Calculated properties

[GGA-PBEsol] amorphous SiO2 surface with 4.1 OH groups per nm², band of the torsion of CH3 bonded to N (mixed with the rock of CH3 bonded to N; one mode per cell) at the reacting site before the step O-H* + O-Hf(C5H5)(NMe2)2* → (O)2Hf(C5H5)(NMe2)* + HNMe2 (earlier: HfCp(NMe2)3 binds at O-H and loses NMe2 as HNMe2), 1.5 nm² per periodic cell (remark: not checked against measurements; one small patch, and a learned potential made the glass; rough, from few k-points): IR band intensity per simulation cell (sum over both field directions parallel to the surface) = 1.8 km/mol
[GGA-PBEsol] hydroxylated monoclinic HfO2(-111), with 2.3 terminal OH and 2.3 bridging OH per nm², band of the bend of OH bonded to two Hf (mixed with the Hf-O stretch of OH bonded to two Hf; the 4th highest in wavenumber of 5 such; one mode per cell) at the reacting site after the step O-H* + HfCl4 → O-HfCl3* + HCl, 1.3 nm² cell (remark: not checked against measurements; the product may have lower forms; less sure, as it couples to atoms that were held): surface-normal component of the infrared intensity per cell = 0.4 km/mol
[rev-vdW-DF2] clean Si0.25Ge0.75(001)-2×1, band of the symmetric Si-H stretch of SiH3 bonded to Si (one mode per cell) at the reacting site after the step SiH4(g) → SiH3* + H* (at the two atoms of one dimer (bare Si and bare Si)), 2.5 nm² cell (remark: not checked against measurements; the product may have lower forms): surface-normal component of the infrared intensity per cell = 8.1 km/mol
[rev-vdW-DF2] slab of Si(001) with an otherwise unterminated 2×1 surface, band of the bend of SiH bonded to three Si (2 modes per cell) at the reacting site before the step H* + H* → H2(g) (at neighbouring atoms of two dimers in one row (Si-H and Ge-H)), 2.4 nm² per periodic cell (remark: not checked against measurements): surface-normal component of the infrared intensity per cell = 0.0 km/mol